First-principles data

r²SCAN run on Mn-Co compound Mn4Co3 (R-3), neutral V_Mn defect finished: change of the net moment by a vacancy = 8.21 μB